First-principles data

formula; symmetry; case; method; remark; result
Hf3S2SeTe3; Cm; neutral Te-on-S antisite (site 2 of 2), 27-atom cell; r2SCAN+D3(BJ); -; "mean outward shift of the defect site's first shell of neighbours 0.063 Å; largest shift of a host atom 0.076 Å"
intermetallic Sr2MgIn7; No. 115; neutral interstitial argon, 30-atom cell, from the pure elements; DFT (PBEsol); -; defect formation energy 2.85 eV
intermetallic TiIrZn2; No. 216; niobium-on-titanium substitution, 1 in 8; r2SCAN+SOC; -; density of states within about 0.4 eV of the Fermi level 0.604 states/eV per atom
Sc7CBr12; R3; -; vdW-DF3-opt1; doubtful: a missing or small moment may come from starting with too little spin, or none; density of states within about 0.4 eV of the Fermi level 0.416 states/eV per atom
intermetallic Ti6CuGa2; No. 189; (10-10) face, 12.6 Å film; HSE06 hybrid DFT; doubtful: it includes the strain energy of another functional's geometry; surface energy 2.24 J/m2
intermetallic Pd4Ag3AuZn2; No. 38; -; r2SCAN meta-GGA; -; bulk modulus 140 GPa
Ti4GeN2; No. 63; lead-on-titanium substitution (14-fold site), 1 in 24; DFT (PBEsol); -; substitution energy 4.92 eV
intermetallic Hf6ZrTi2; No. 191; (10-10) face, 4.2 Å film; r2SCAN meta-GGA; -; surface energy 2.16 J/m2
Ti3HfC2N2; No. 123; ruthenium-on-titanium substitution (next to 4 C and 2 N), 1 in 12; r2SCAN meta-GGA; -; "lattice constant a 4.383 Å; lattice constant c 4.350 Å; mean distance from the doped site to its 6 nearest neighbours 2.231 Å; change in volume per atom -0.205 %"
calcium aluminum telluride (CaAl2Te4); No. 97; -; HSE06 hybrid DFT; -; volume 31.7 Å³/atom
intermetallic Y5RuCu4; No. 123; (110) face, 4.8 Å film; r2SCAN meta-GGA; -; work function 3.17 eV
intermetallic LaAuZn2In; No. 119; (100) face, 8.7 Å film; HSE06 hybrid DFT; doubtful: it includes the strain energy of another functional's geometry; surface energy 0.91 J/m2
KOsOBr4; C2/m; sheet, 2 layers; r2SCAN+D3(BJ); -; work function 6.60 eV
Sn2Au3AgS4Te2; No. 1; -; r2SCAN meta-GGA; -; computed band gap 0.77 eV
GaAlNP; Pmc21; (110) surface, 6.1 Å film; DFT (PBEsol); -; electron affinity 3.42 eV
MoB; -; (100) film, about 8 Å thick, with Ta for the outermost Mo; optB86b-vdW; -; work function 4.77 eV
intermetallic Co4In3Sn4Pb; No. 38; -; SevenNet-l3i5 (machine-learned potential); -; "shear modulus (Hill average) 23.13 GPa; Young's modulus (Hill average) 63.77 GPa; highest zone-centre vibration of the computed cell 198.0 cm⁻¹; energy of mixing from CoInSn and CoSnPb in the P4/mbm structure 6.987 meV/atom; Poisson's ratio (Hill average) 0.378; longitudinal speed of sound in a polycrystal 3.591 km/s"
Ac4O4BrCl3; No. 107; -; RS-DDH; -; computed band gap 6.55 eV
lanthanum bismuth indium oxide (LaBi3In4O12); No. 6; -; DFT (PBEsol); -; mean electron mass 0.97 m_e
cesium silver gold chloride (Cs2AgAuCl6); No. 139; (100) face, 14.4 Å film; HSE06 hybrid DFT; -; electron affinity 4.86 eV
vanadium tungsten cobalt germanide (VW3Co4Ge4); No. 6; -; HSE06 hybrid DFT; -; energy of formation 0.10 eV/atom
copper zinc germanide (Cu9Zn2Ge); No. 123; -; HSE06 hybrid DFT; -; density of states within about 0.4 eV of the Fermi level 0.214 states/eV per atom
Tl2WCl4Br2; C2/m; (001) surface, 11.4 Å film; rev-vdW-DF2; doubtful: it includes the strain energy of another functional's geometry; surface energy 0.17 J/m2
chromium titanium hafnium nitride (CrTiHfN3); No. 156; -; HSE03; not the ground state; net moment 0.35 μB/atom
A15 V3Pt; Pm-3n; Cd substituting for Pt, 1 in 8; r2SCAN+SOC; -; density of states within about 0.4 eV of the Fermi level 1.124 states/eV per atom
strontium magnesium titanium oxide (SrMg2Ti2O7); No. 44; neutral native strontium interstitial, 24-atom cell; HSE06 hybrid DFT; doubtful; "computed widest gap near the Fermi level 3.182 eV; net spin moment of the cell 0.250 μB; largest spin moment on one atom 0.191 μB"
cobalt aluminum germanide (Co2AlGe); No. 123; neutral aluminum vacancy, 32-atom cell, from the pure elements; DFT (PBEsol); -; defect formation energy 1.76 eV
BaAl2Sn2; P4/nmm; (100) surface, 5.1 Å film; r2SCAN+SOC; doubtful; density of states within about 0.2 eV of the Fermi level 0.373 states/eV per atom
IrPTe; No. 14; carbon-on-phosphorus substitution, 1 in 8; r2SCAN meta-GGA; -; "lattice constant a 6.267 Å; lattice constant b 6.036 Å; lattice constant c 6.208 Å; mean distance from the doped site to its 4 nearest neighbours 2.278 Å; change in volume per atom -2.081 %"
HfMoSi; P-62m; (10-10) surface, 6.1 Å film; DFT (PBEsol); -; density of states within about 0.2 eV of the Fermi level 0.996 states/eV per atom
intermetallic TiTa; No. 123; (110) face, 8.2 Å film; DFT (PBEsol); -; density of states within about 0.2 eV of the Fermi level 1.280 states/eV per atom
intermetallic PtZn7; No. 225; neutral zinc on the platinum site, 32-atom cell, Zn-rich; MACE-MPA-0 (machine-learned potential); -; defect formation energy 0.02 eV